Relaxed structures from a DFT study of these cases:
- an O vacancy with added H near the interface of amorphous HfO2 on amorphous SiO2
- an O vacancy near the interface of amorphous HfO2 on amorphous SiO2

They can include metastable forms and reference structures, such as a clean host or a free molecule. Learned potentials proposed many of the starting structures, and made any amorphous part.

A periodic cell (Hf40O149Si35, charge -1, net moment 1 μB), relaxed in r2SCAN:
224
Lattice="11 0 0 0 11 0 0 0 24.3671" pbc="T T T"
O 7.011 3.667 0.036
Si 8.019 2.378 0.133
O 3.892 5.829 0.05
Hf 7.957 7.412 0.146
Hf 3.223 10.752 0.29
O 1.081 3.324 0.605
O 0.786 8.609 0.57
O 7.078 1.221 0.842
O 9.305 2.84 1.047
Hf 4.29 7.581 0.956
Hf 10.509 4.718 1.135
O 8.634 5.784 1.312
O 6.194 8.087 1.263
Hf 10.739 10.22 1.294
O 1.461 0.263 1.39
O 9.004 8.71 1.465
Hf 7.359 10.164 1.551
O 3.905 0.886 1.897
O 3.492 9.334 1.858
O 9.123 0.232 2.037
Hf 2.174 2.169 2.105
O 0.503 5.99 2.339
O 4.113 3.338 2.376
O 3.313 6.757 2.498
Hf 5.623 1.968 2.627
O 7.365 2.967 2.877
O 5.881 10.885 2.891
Hf 7.717 4.965 2.998
O 0.241 1.826 3.103
O 0.149 9.15 3.057
Hf 9.273 2 3.157
O 9.733 4.223 3.21
Hf 1.568 7.66 3.31
O 1.782 3.78 3.388
O 5.782 5.473 3.39
O 7.661 9.34 3.418
Hf 3.745 4.98 3.536
Hf 3.655 10.524 3.528
Hf 9.35 8.321 3.67
O 2.546 1.141 3.992
O 8.175 6.677 4.02
Hf 0.272 5.108 4.377
O 2.711 8.872 4.437
O 8.274 0.715 4.472
O 5.372 1.817 4.582
O 10.904 7.151 4.608
O 2.153 6.094 4.653
Hf 6.692 10.285 4.891
Hf 1.114 2.156 5.065
O 7.44 4.458 5.2
O 4.707 10.269 5.152
O 9.906 2.552 5.307
O 3.836 4.042 5.303
Hf 6.549 6.383 5.408
O 6.186 8.338 5.364
O 0.221 0.353 5.619
O 9.244 8.926 5.613
O 4.558 6.384 5.712
O 1.211 4.03 5.836
O 10.025 5.35 6.071
Hf 4.163 8.443 6.128
Hf 9.21 0.606 6.263
Hf 4.458 2.395 6.282
Hf 8.755 3.834 6.52
Hf 2.745 5.325 6.631
O 2.456 1.823 6.655
Hf 9.813 7.276 6.729
O 7.356 10.792 6.76
O 7.782 6.576 7.034
O 2.883 9.889 6.973
Hf 0.958 10.186 7.035
O 0.546 8.244 7.32
O 4.859 0.732 7.351
O 8.38 2.017 7.388
O 3.11 7.165 7.522
O 5.93 3.038 7.575
O 5.048 8.882 7.844
O 10.038 10.563 7.852
O 3.429 3.85 8.003
O 1.18 5.633 7.967
Hf 6.651 1.107 8.232
O 0.126 2.946 8.178
O 8.828 4.416 8.46
Hf 1.959 2.366 8.635
O 1.452 0.26 8.68
O 5.609 5.889 8.726
Hf 3.77 10.599 8.714
O 9.698 6.826 8.799
Hf 1.668 7.439 9.023
Hf 10.777 4.666 9.153
Hf 7.725 6.164 9.184
Hf 5.176 4.011 9.376
Hf 4.821 7.677 9.419
O 5.775 10.689 9.452
O 6.937 7.972 9.579
O 3.112 8.908 9.567
O 3.499 1.478 9.677
O 8.255 0.713 9.762
Hf 10.361 10.623 9.818
O 0.483 8.878 10.041
O 6.061 2.233 10.099
O 3.206 6.462 10.185
O 7.05 4.492 10.263
O 1.452 3.686 10.375
O 0.609 6.156 10.387
Hf 8.095 2.735 10.595
Hf 7.144 9.802 10.581
O 9.123 9.307 10.716
O 10.943 1.086 10.935
O 9.856 3.722 10.862
O 4.049 3.929 11.045
Hf 10.328 7.628 11.222
O 5.297 8.648 11.244
O 8.556 6.535 11.289
Hf 4.285 1.884 11.598
Hf 2.351 5.429 11.662
O 4.141 10.895 11.81
Hf 0.34 2.731 11.903
O 7.178 10.794 12.24
O 8.123 2.219 12.447
Si 4.499 9.466 12.413
O 2.428 2.039 12.473
O 1.084 7.031 12.486
Si 7.458 6.583 12.567
O 5.646 1.831 13.05
O 3.162 8.763 12.999
Si 7.098 1.132 13.142
O 0.911 4.406 13.122
O 3.549 5.966 13.163
O 9.963 8.015 13.169
O 7.916 5.535 13.738
O 5.542 9.438 13.666
O 1.7 10.769 13.717
O 0.321 1.95 13.779
Si 1.808 1.357 13.855
Si 0.293 7.402 13.863
Si 6.628 8.293 14.055
Si 2.319 9.388 14.23
Si 4.432 5.995 14.492
O 7.577 0.726 14.634
Si 0.18 4.536 14.601
O 5.687 7.05 14.616
O 9.657 3.954 14.691
O 4.96 4.461 14.674
O 1.124 8.457 14.74
O 0.061 6.135 14.822
O 2.805 1.747 15.054
Si 8.33 4.784 15.106
O 7.66 9.062 15.091
O 3.294 9.626 15.474
Si 8.053 10.56 15.637
O 7.199 3.782 15.715
O 0.912 3.947 15.914
O 3.619 6.332 15.882
Si 5.602 3.768 15.988
O 9.613 10.831 16.057
O 5.042 2.272 16.278
O 8.654 5.857 16.3
Si 3.501 1.83 16.51
O 0.54 1.432 16.825
Si 3.534 9.896 17.023
O 7.368 10.764 17.08
Si 1.081 2.943 17.166
O 3.31 0.458 17.329
Si 10.239 0.603 17.343
O 5.086 4.637 17.278
Si 4.303 6.062 17.331
O 5.079 9.644 17.303
O 2.679 2.907 17.404
O 5.475 7.108 17.707
Si 8.916 5.765 17.892
O 2.633 8.928 17.94
O 9.317 1.717 18.112
Si 6.343 10.139 18.122
O 8.875 4.222 18.329
O 10.269 6.516 18.376
O 0.323 3.379 18.537
O 3.171 6.329 18.467
O 10.586 10.541 18.528
O 7.768 6.424 18.769
Si 9.774 3.048 18.926
Si 6.479 7.316 18.944
O 6.926 8.864 18.932
Si 2.686 7.771 19.069
O 6.052 0.266 19.238
O 1.237 7.581 19.684
Si 10.684 7.213 19.781
Si 9.978 10.203 19.997
O 9.89 8.594 20.104
O 8.517 10.847 20.215
O 3.681 8.306 20.251
O 5.842 6.865 20.358
Si 7.052 0.468 20.487
O 9.572 2.936 20.545
O 7.148 2.051 20.75
O 10.418 6.198 21.031
O 10.941 10.853 21.139
Si 4.652 7.478 21.259
Si 8.29 2.867 21.546
O 6.407 10.773 21.773
O 7.699 4.32 21.94
O 3.748 6.291 21.875
O 5.359 8.436 22.372
O 0.926 7.58 22.543
Si 0.372 0.284 22.629
Si 10.567 6.63 22.598
O 0.886 1.841 22.651
O 5.125 4.227 22.691
O 2.506 4.082 22.837
O 8.562 2.098 22.972
Si 3.786 5.101 22.985
Si 6.07 9.777 22.963
O 1.691 10.268 23.013
Si 6.629 4.632 23.132
O 9.31 7.487 23.096
Si 1.567 8.636 23.543
Si 1.835 2.802 23.578
O 6.713 6.159 23.579
O 10.735 5.41 23.66
O 10.345 10.906 23.788
O 3.145 8.539 23.877
O 7.392 9.437 23.858
O 5.069 10.501 24.002
O 2.939 1.816 24.231

A periodic cell (Hf40O149Si35), relaxed in r2SCAN:
224
Lattice="11 0 0 0 11 0 0 0 24.3671" pbc="T T T"
O 3.896 5.848 0.025
Si 8.025 2.365 0.147
O 7.018 3.654 0.057
Hf 7.972 7.39 0.154
Hf 3.231 10.745 0.28
O 1.099 3.316 0.604
O 0.8 8.61 0.575
O 7.082 1.216 0.874
Hf 4.303 7.586 0.941
O 9.314 2.827 1.06
Hf 10.525 4.698 1.152
O 8.645 5.772 1.342
O 6.21 8.078 1.271
Hf 10.758 10.219 1.301
O 1.483 0.258 1.395
O 9.021 8.69 1.481
Hf 7.36 10.139 1.554
O 3.921 0.878 1.89
O 3.474 9.317 1.863
O 9.13 0.212 2.048
Hf 2.193 2.164 2.094
O 4.144 3.332 2.368
O 0.505 5.993 2.359
O 3.335 6.742 2.486
Hf 5.646 1.95 2.604
O 7.379 2.965 2.903
O 5.883 10.86 2.891
Hf 7.735 4.958 3.024
O 0.25 1.813 3.101
O 0.171 9.134 3.063
Hf 9.279 1.982 3.155
O 9.751 4.208 3.232
Hf 1.597 7.653 3.299
O 1.797 3.773 3.375
O 5.808 5.471 3.422
O 7.672 9.319 3.427
Hf 3.776 4.97 3.521
Hf 3.669 10.516 3.517
Hf 9.365 8.302 3.641
O 2.563 1.134 3.987
O 8.204 6.662 4.069
Hf 0.292 5.099 4.378
O 2.732 8.853 4.446
O 8.276 0.7 4.476
O 5.395 1.787 4.569
O 2.175 6.086 4.647
O 10.91 7.143 4.637
Hf 6.696 10.278 4.884
Hf 1.121 2.134 5.046
O 4.711 10.258 5.153
O 9.912 2.522 5.316
O 3.86 4.027 5.293
O 7.456 4.452 5.255
O 6.205 8.329 5.381
Hf 6.582 6.377 5.454
O 0.233 0.335 5.628
O 9.28 8.924 5.6
O 4.587 6.371 5.726
O 1.234 4.006 5.825
O 10.052 5.33 6.092
Hf 4.175 8.434 6.11
Hf 4.474 2.366 6.249
Hf 9.216 0.596 6.259
Hf 8.79 3.81 6.537
O 2.474 1.804 6.638
Hf 2.768 5.31 6.605
Hf 9.84 7.285 6.67
O 7.364 10.777 6.759
O 2.874 9.863 6.984
Hf 0.949 10.156 7.039
O 7.851 6.616 7.084
O 4.867 0.712 7.349
O 0.544 8.205 7.327
O 8.39 1.998 7.416
O 3.137 7.152 7.507
O 5.931 3.022 7.564
O 5.052 8.896 7.837
O 1.197 5.623 7.941
O 10.029 10.535 7.85
O 3.436 3.849 7.997
O 0.111 2.939 8.146
Hf 6.653 1.077 8.225
O 8.825 4.414 8.479
Hf 1.952 2.343 8.586
O 1.439 0.254 8.676
O 5.649 5.888 8.701
Hf 3.772 10.586 8.707
O 9.739 6.79 8.985
Hf 1.73 7.413 8.993
Hf 10.805 4.656 9.133
Hf 7.73 6.158 9.232
Hf 5.182 4.003 9.32
Hf 4.857 7.687 9.405
O 5.767 10.679 9.479
O 3.507 1.488 9.633
O 6.953 7.987 9.58
O 3.134 8.887 9.578
O 8.249 0.662 9.765
Hf 10.35 10.633 9.809
O 0.478 8.859 9.949
O 6.072 2.243 10.074
O 3.285 6.425 10.152
O 1.452 3.64 10.333
O 7.032 4.51 10.291
O 0.732 6.108 10.375
Hf 8.101 2.768 10.55
Hf 7.164 9.808 10.588
O 9.163 9.309 10.772
O 10.907 1.106 10.923
O 9.856 3.775 10.861
O 4.032 3.926 11.019
Hf 10.335 7.564 11.015
O 5.289 8.602 11.283
O 8.447 6.653 11.398
Hf 4.27 1.842 11.554
Hf 2.463 5.293 11.56
O 4.066 10.861 11.736
Hf 0.32 2.748 11.884
O 7.21 10.761 12.268
O 2.426 2.072 12.44
O 8.113 2.223 12.39
O 0.834 7.213 12.42
Si 4.422 9.448 12.389
O 5.634 1.796 12.989
Si 8.134 7.045 12.979
O 3.083 8.752 13.001
Si 7.104 1.139 13.108
O 0.918 4.444 13.07
O 3.465 5.952 13.144
O 9.626 7.75 13.305
O 5.448 9.531 13.659
O 1.717 10.823 13.689
Si 1.816 1.406 13.834
O 0.326 1.999 13.768
O 7.907 5.701 13.852
Si 0.159 7.394 13.863
Si 6.522 8.396 14.088
Si 2.213 9.398 14.209
Si 4.378 6.01 14.46
O 5.589 7.109 14.476
O 7.586 0.803 14.611
O 9.648 4.001 14.606
Si 0.199 4.522 14.563
O 4.96 4.498 14.646
O 0.878 8.595 14.633
O 0.138 6.128 14.829
O 2.812 1.804 15.02
Si 8.353 4.816 15.139
O 7.513 9.155 15.168
O 3.142 9.528 15.504
O 7.196 3.828 15.703
Si 7.952 10.659 15.68
O 0.878 3.912 15.891
O 3.606 6.353 15.869
Si 5.593 3.802 15.967
O 9.512 10.828 16.13
O 5.037 2.303 16.247
O 8.746 5.834 16.348
Si 3.498 1.859 16.483
O 0.504 1.412 16.826
Si 3.458 9.892 17.025
O 7.181 10.959 17.056
Si 1.056 2.923 17.159
O 3.293 0.47 17.259
O 5.057 4.649 17.258
Si 4.315 6.096 17.313
O 5.002 9.62 17.317
Si 10.207 0.595 17.383
O 2.657 2.908 17.389
O 5.541 7.097 17.63
Si 8.961 5.753 17.948
O 2.56 8.986 18.005
Si 6.267 10.181 18.105
O 9.298 1.712 18.154
O 8.857 4.218 18.401
O 10.326 6.479 18.419
O 0.309 3.372 18.53
O 3.216 6.402 18.464
O 10.568 10.528 18.553
O 7.815 6.466 18.778
O 6.981 8.901 18.79
Si 6.519 7.359 18.881
Si 9.771 3.038 18.965
Si 2.688 7.81 19.108
O 5.979 0.216 19.307
Si 10.71 7.192 19.825
O 1.263 7.555 19.751
Si 9.957 10.179 20.02
O 9.903 8.57 20.129
O 8.481 10.797 20.225
O 5.865 6.957 20.301
O 3.686 8.351 20.283
Si 7.029 0.444 20.512
O 9.594 2.911 20.583
O 7.162 2.03 20.743
O 10.427 6.171 21.064
Si 4.68 7.501 21.248
O 10.909 10.851 21.158
Si 8.293 2.84 21.561
O 3.803 6.279 21.839
O 6.402 10.794 21.832
O 7.705 4.294 21.954
O 5.385 8.424 22.394
Si 0.369 0.287 22.636
O 0.893 1.841 22.649
Si 10.584 6.612 22.624
O 0.946 7.554 22.564
O 5.135 4.209 22.707
O 2.517 4.085 22.83
O 8.554 2.068 22.989
Si 3.803 5.103 22.966
Si 6.092 9.762 22.997
O 1.688 10.266 23.011
Si 6.638 4.612 23.146
O 9.333 7.478 23.12
Si 1.575 8.635 23.543
Si 1.849 2.802 23.568
O 6.732 6.141 23.59
O 10.744 5.392 23.688
O 10.354 10.917 23.811
O 3.156 8.555 23.868
O 7.43 9.418 23.869
O 5.111 10.453 24.081
O 2.953 1.808 24.22

A periodic cell (HHf40O149Si35, charge +3), relaxed in r2SCAN:
225
Lattice="11 0 0 0 11 0 0 0 24.3671" pbc="T T T"
O 7.066 3.702 0.105
Hf 8.113 7.37 0.119
Si 8.044 2.39 0.197
Hf 3.328 10.763 0.193
O 1.272 3.278 0.531
O 0.859 8.687 0.494
O 7.075 1.248 0.9
Hf 4.426 7.636 0.863
O 9.368 2.824 1.074
Hf 10.687 4.622 1.124
O 1.649 0.27 1.274
O 6.346 8.03 1.259
Hf 10.851 10.323 1.265
O 8.804 5.785 1.367
O 9.119 8.716 1.389
Hf 7.333 10.082 1.458
O 4.021 0.884 1.823
O 3.422 9.254 1.854
O 9.117 0.168 1.963
Hf 2.29 2.139 2.032
O 0.679 5.938 2.276
O 4.232 3.367 2.433
O 3.519 6.718 2.427
Hf 5.72 1.945 2.58
O 7.447 2.987 2.92
O 5.897 10.795 2.851
O 0.277 1.591 2.951
Hf 7.948 4.947 3.034
O 0.28 9.142 2.953
Hf 9.321 1.9 3.085
Hf 1.723 7.66 3.133
O 9.877 4.157 3.218
O 7.683 9.221 3.312
O 1.684 3.598 3.362
Hf 9.443 8.312 3.423
Hf 3.744 10.479 3.439
O 6.021 5.494 3.483
Hf 4.03 5.063 3.579
O 2.646 1.086 3.92
O 8.388 6.653 4.173
Hf 0.438 5.061 4.296
O 8.273 0.626 4.386
O 2.748 8.805 4.436
O 5.473 1.674 4.54
O 10.999 7.143 4.458
O 2.276 6.033 4.567
Hf 6.73 10.179 4.781
Hf 1.159 2.063 4.914
O 4.742 10.164 5.106
O 10.008 2.361 5.2
O 3.898 3.91 5.262
O 7.626 4.414 5.34
O 6.25 8.228 5.315
Hf 6.668 6.292 5.443
O 9.426 9.067 5.367
O 0.315 0.227 5.527
O 4.619 6.267 5.545
O 1.295 3.93 5.803
O 10.188 5.296 5.995
Hf 4.208 8.335 5.994
Hf 9.275 0.419 6.111
Hf 4.478 2.207 6.157
Hf 9.916 7.298 6.269
O 2.466 1.678 6.545
Hf 9.032 3.666 6.477
Hf 2.801 5.185 6.543
O 7.407 10.627 6.676
Hf 0.997 9.991 6.881
O 8.055 6.725 7.035
O 2.917 9.681 7.023
O 4.881 0.563 7.32
O 8.441 1.857 7.296
O 0.525 8.023 7.251
O 3.227 7.023 7.442
O 5.937 2.869 7.464
O 5.16 8.754 7.732
O 10.078 10.357 7.728
O 3.44 3.733 7.93
O 1.263 5.512 8.024
Hf 6.708 0.928 8.092
O 0.075 2.931 8.08
O 5.757 5.755 8.317
Hf 1.903 2.226 8.421
O 8.881 4.311 8.392
O 1.416 0.121 8.559
Hf 3.833 10.452 8.709
Hf 1.813 7.308 8.939
Hf 7.787 6.035 8.97
Hf 5.221 3.904 9.113
Hf 10.848 4.619 9.193
Hf 4.944 7.484 9.184
O 3.49 1.409 9.445
O 9.719 6.482 9.417
O 5.829 10.503 9.443
O 3.277 8.665 9.558
Hf 10.525 10.511 9.64
O 8.275 0.53 9.673
O 6.97 7.761 9.765
O 6.099 2.146 9.937
O 0.601 8.752 9.867
O 3.488 6.143 9.966
O 7.041 4.476 10.156
O 1.462 3.556 10.267
Hf 8.087 2.708 10.42
Hf 7.368 9.783 10.473
O 0.953 6.143 10.565
O 10.948 1.057 10.71
O 9.302 9.23 10.686
O 4.12 3.734 10.893
O 9.84 3.682 10.851
Hf 10.407 7.541 11.06
Hf 4.247 1.72 11.32
O 3.865 10.646 11.27
Hf 2.611 5.066 11.365
O 5.109 8.281 11.417
Hf 0.314 2.62 11.776
H 5.509 7.645 12.031
O 8.803 6.736 12.182
Si 4.178 9.423 12.214
O 7.229 10.56 12.223
O 2.437 1.941 12.289
O 8.027 2.095 12.256
O 5.537 1.555 12.785
O 0.399 7.748 12.762
Si 7.036 0.995 12.965
O 0.88 4.338 12.985
O 3.422 5.853 13.012
O 2.941 8.682 12.986
O 5.096 9.855 13.492
O 0.296 1.708 13.575
Si 1.86 1.436 13.748
Si 8.815 6.499 13.731
O 2.194 10.895 14.043
O 9.508 4.85 14.182
O 5.231 7.375 14.273
Si 0.256 7.566 14.337
Si 2.421 9.372 14.345
Si 0.248 4.662 14.437
Si 4.248 6.021 14.364
O 7.406 0.807 14.53
O 5.044 4.628 14.627
O 7.516 6.04 14.589
O 9.64 7.581 14.614
O 2.673 2.281 14.838
Si 5.335 8.906 14.767
O 0.742 6.124 14.879
O 1.174 8.689 15.068
Si 8.221 4.814 15.411
O 3.74 9.27 15.524
O 6.679 9.41 15.483
O 0.336 3.676 15.687
O 7.125 3.714 15.819
O 3.444 6.325 15.752
Si 7.486 10.854 15.808
Si 5.493 3.896 16.007
Si 3.231 2.022 16.326
O 4.782 2.474 16.298
O 9.015 10.801 16.342
O 9.151 5.195 16.629
O 2.991 0.463 16.713
O 0.128 1.337 16.859
O 6.665 0.426 17.073
Si 0.664 2.867 17.064
Si 3.387 9.974 17.096
O 5.038 4.86 17.241
Si 4.172 6.239 17.21
O 2.273 2.886 17.297
O 5.254 7.457 17.345
Si 9.839 0.586 17.518
O 2.364 9.008 17.834
O 4.702 9.972 17.925
Si 8.838 5.677 18.149
O 7.525 6.564 18.074
O 9.007 1.776 18.29
Si 6.161 10.492 18.282
O 10.968 3.481 18.386
O 3.086 6.484 18.371
Si 6.413 7.61 18.504
O 7.014 9.12 18.46
O 10.078 6.567 18.597
O 10.251 10.517 18.65
O 8.562 4.335 18.987
Si 2.561 7.886 19.035
Si 9.567 3.072 19.116
O 6.008 0.33 19.61
O 1.139 7.683 19.675
Si 10.631 7.247 19.946
O 5.862 7.205 19.962
O 3.589 8.411 20.177
Si 9.853 10.188 20.194
O 9.808 8.582 20.348
O 8.404 10.78 20.576
O 9.715 2.823 20.714
Si 7.029 0.583 20.818
O 7.227 2.169 20.873
Si 4.716 7.605 21.047
O 10.531 6.131 21.111
O 10.96 10.893 21.139
Si 8.416 2.892 21.691
O 3.986 6.303 21.658
O 7.915 4.373 22.08
O 6.303 0.067 22.151
O 5.447 8.55 22.163
O 1.112 7.507 22.546
Si 0.481 0.347 22.592
O 1.039 1.884 22.56
O 5.269 4.256 22.646
O 2.663 4.127 22.746
Si 10.755 6.566 22.659
Si 3.937 5.169 22.841
O 1.78 10.295 22.923
Si 6.156 9.736 23.022
O 8.604 2.053 23.073
Si 6.738 4.66 23.176
O 9.516 7.439 23.152
Si 2.031 2.816 23.467
Si 1.665 8.672 23.483
O 6.793 6.198 23.583
O 10.906 5.326 23.686
O 10.478 0.025 23.788
O 3.253 8.627 23.798
O 7.55 9.339 23.752
O 3.142 1.789 24.066
O 3.987 5.962 24.243
O 5.287 10.167 24.343

A periodic cell (HHf40O149Si35, charge -1), relaxed in r2SCAN:
225
Lattice="11 0 0 0 11 0 0 0 24.3671" pbc="T T T"
O 7.011 3.654 0.037
Si 8.022 2.368 0.13
O 3.9 5.795 0.062
Hf 7.965 7.409 0.14
Hf 3.236 10.734 0.28
O 1.083 3.3 0.597
O 0.805 8.593 0.57
O 7.079 1.21 0.842
Hf 4.311 7.559 0.945
O 9.309 2.828 1.042
Hf 10.52 4.708 1.113
O 8.645 5.779 1.3
O 6.211 8.098 1.264
Hf 10.746 10.212 1.276
O 1.465 0.257 1.368
O 9.011 8.707 1.456
Hf 7.372 10.149 1.551
O 3.505 9.315 1.846
O 3.924 0.865 1.885
O 9.135 0.231 2.024
Hf 2.192 2.15 2.094
O 0.548 5.958 2.297
O 4.136 3.319 2.375
O 3.347 6.744 2.49
Hf 5.643 1.955 2.622
O 7.378 2.963 2.881
O 5.895 10.871 2.891
Hf 7.734 4.967 2.992
O 0.167 9.168 3.041
O 0.255 1.814 3.099
Hf 9.29 1.995 3.147
O 9.751 4.219 3.193
Hf 1.593 7.667 3.276
O 1.808 3.752 3.389
O 5.799 5.467 3.384
O 7.693 9.357 3.433
Hf 3.772 4.968 3.533
Hf 3.675 10.505 3.524
Hf 9.381 8.325 3.683
O 2.564 1.12 3.979
O 8.185 6.687 3.999
Hf 0.302 5.115 4.343
O 2.732 8.858 4.43
O 8.306 0.72 4.484
O 10.958 7.155 4.53
O 5.41 1.793 4.588
O 2.19 6.078 4.632
Hf 6.708 10.303 4.895
Hf 1.137 2.156 5.046
O 7.455 4.471 5.209
O 4.717 10.266 5.159
O 9.93 2.564 5.305
O 3.867 4.027 5.308
Hf 6.58 6.402 5.414
O 6.21 8.357 5.38
O 0.236 0.366 5.632
O 9.276 8.887 5.633
O 4.594 6.381 5.726
O 1.218 4.028 5.827
O 10.035 5.402 5.997
Hf 4.183 8.437 6.146
Hf 9.232 0.656 6.284
Hf 4.484 2.369 6.28
Hf 8.803 3.865 6.498
O 2.488 1.81 6.636
Hf 2.75 5.311 6.617
Hf 9.812 7.28 6.785
O 7.382 10.818 6.769
O 2.899 9.882 6.988
Hf 0.969 10.186 7.043
O 7.788 6.605 7.054
O 0.567 8.244 7.308
O 4.88 0.709 7.377
O 8.387 2.064 7.41
O 3.083 7.151 7.49
O 5.921 3.003 7.619
O 1.153 5.618 7.949
O 5.046 8.843 7.884
O 10.049 10.585 7.861
O 3.438 3.848 8.008
O 0.157 2.894 8.175
Hf 6.671 1.085 8.258
O 8.959 4.563 8.371
Hf 2.002 2.333 8.612
O 1.477 0.249 8.69
Hf 3.792 10.567 8.736
O 5.623 5.874 8.765
O 9.68 6.999 8.88
Hf 1.672 7.423 9.002
Hf 10.824 4.592 9.169
Hf 7.738 6.159 9.218
Hf 5.201 3.989 9.378
Hf 4.838 7.652 9.489
O 5.81 10.662 9.483
O 6.936 7.976 9.634
O 3.106 8.878 9.577
O 3.514 1.466 9.685
O 8.277 0.718 9.796
Hf 10.349 10.611 9.837
O 0.457 8.861 9.998
O 7.143 4.353 10.099
O 6.019 2.192 10.201
O 3.204 6.436 10.171
O 1.46 3.631 10.376
O 0.629 6.118 10.376
Hf 8.061 2.624 10.713
Hf 7.116 9.76 10.683
O 9.837 3.61 10.83
O 9.122 9.322 10.798
O 10.953 1.009 11.019
O 4.018 3.945 11.057
Hf 10.278 7.583 11.113
O 8.586 6.451 11.253
O 5.242 8.689 11.281
Hf 4.275 1.885 11.619
Hf 2.398 5.347 11.614
O 4.074 10.912 11.825
Hf 0.34 2.701 11.908
O 7.162 10.873 12.28
Si 7.197 6.366 12.361
O 2.409 2.054 12.502
O 0.904 7.125 12.453
Si 4.448 9.5 12.455
O 8.055 2.269 12.608
O 3.112 8.79 13.042
O 5.564 1.831 13.133
O 0.876 4.436 13.077
O 3.458 6.002 13.156
Si 7.024 1.157 13.252
O 9.902 8.091 13.287
O 7.909 5.623 13.707
O 5.501 9.496 13.697
O 0.31 2.003 13.816
H 9.152 8.442 13.812
O 1.635 10.798 13.752
Si 1.789 1.385 13.89
Si 0.296 7.412 13.908
Si 6.628 8.302 13.861
Si 2.283 9.432 14.27
Si 4.416 6.048 14.443
O 5.668 7.1 14.53
Si 0.152 4.53 14.564
O 4.916 4.504 14.638
O 9.624 3.986 14.658
O 7.451 0.708 14.752
O 0.052 6.137 14.824
O 1.099 8.476 14.782
O 7.806 9.05 14.869
Si 8.296 4.837 15.047
O 2.794 1.755 15.082
O 3.243 9.698 15.51
Si 8.08 10.502 15.616
O 7.168 3.829 15.666
O 3.618 6.405 15.843
Si 5.576 3.82 15.949
O 0.899 3.959 15.876
O 9.635 10.882 15.979
O 5.024 2.327 16.277
O 8.642 5.876 16.277
Si 3.492 1.877 16.536
O 0.537 1.459 16.817
Si 1.057 2.979 17.148
Si 3.537 9.957 17.051
O 7.517 10.438 17.119
O 5.069 4.694 17.238
Si 10.225 0.632 17.303
Si 4.282 6.114 17.293
O 5.095 9.711 17.258
O 3.321 0.516 17.378
O 2.653 2.958 17.409
O 5.448 7.153 17.712
Si 8.891 5.79 17.869
O 2.657 8.983 17.978
O 9.28 1.744 18.053
Si 6.348 10.101 18.145
O 8.8 4.255 18.342
O 3.137 6.357 18.421
O 10.266 6.505 18.354
O 0.264 3.424 18.495
O 10.567 10.569 18.488
O 7.774 6.527 18.727
Si 9.721 3.071 18.892
Si 6.425 7.301 18.981
O 6.132 0.347 19.142
Si 2.681 7.787 19.068
O 6.746 8.874 19.119
O 1.223 7.606 19.666
Si 10.673 7.22 19.754
Si 9.985 10.214 19.965
O 9.872 8.605 20.05
O 8.539 10.879 20.209
O 3.685 8.274 20.26
O 5.795 6.742 20.359
Si 7.061 0.478 20.457
O 9.543 2.927 20.513
O 7.123 2.05 20.783
O 10.409 6.211 21.008
O 10.97 10.831 21.108
Si 4.642 7.428 21.266
Si 8.285 2.865 21.547
O 6.386 10.716 21.69
O 7.707 4.322 21.948
O 3.712 6.272 21.896
O 5.38 8.387 22.357
O 0.926 7.569 22.535
Si 0.387 0.254 22.606
O 0.899 1.813 22.638
Si 10.566 6.623 22.58
O 5.13 4.218 22.684
O 2.507 4.056 22.834
Si 6.072 9.755 22.92
O 8.572 2.094 22.97
Si 3.783 5.075 22.995
O 1.706 10.242 23.001
Si 6.629 4.625 23.137
O 9.31 7.48 23.084
Si 1.58 8.614 23.539
Si 1.838 2.776 23.573
O 10.733 5.393 23.632
O 6.707 6.15 23.597
O 7.387 9.438 23.838
O 10.352 10.874 23.758
O 3.157 8.508 23.87
O 5.055 10.497 23.93
O 2.951 1.801 24.228
